DFT results

[r2SCAN+rVV10] low-cristobalite SiO2(101) (single-silanol coverage: 4.9 nm⁻²), band of the Si-O stretch of OH bonded to Si (mixed with the motion of the slab's own bonds; the higher in wavenumber of 2 such; one mode per cell) at the reacting site after the step O-H* + SiMe2(NMe2)2 → O-SiMe(NMe2)2* + CH4, in-plane cell area of 1.6 nm² (remark: not checked against measurements; the product may have lower forms): infrared intensity (per cell, field normal to the surface) = 78 km/mol
[PBEsol] clean Si(001)-2×1, band of the wag of H bonded to Ge and Si (mixed with the torsion of GeH2 bonded to Ge; one mode per cell) at the reacting site after the step Ge2H6(g) → Ge2H5* + H* (at neighbouring atoms of two dimers in one row (bare Si and bare Si)), 2.4 nm² cell (remark: not checked against measurements; the product may have lower forms; rough, from few k-points): infrared intensity (per cell, summed over both in-plane directions) = 18 km/mol
[r2SCAN+rVV10] β-Si3N4(0001) functionalized with NH2 at 6.0/nm² and NH at 6.0/nm², band of the rock of CH3 bonded to C (mixed with the rock of CH3 bonded to N; C-C stretch of CH3 bonded to C; the highest in wavenumber of 3 such; 2 modes per cell) at the reacting site after the step N-H* + Hf(NEtMe)4 → N-Hf(NEtMe)3* + HNEtMe, in-plane cell area of 1.5 nm² (remark: not checked against measurements; the product may have lower forms): infrared intensity (per cell, field normal to the surface) = 0.8 km/mol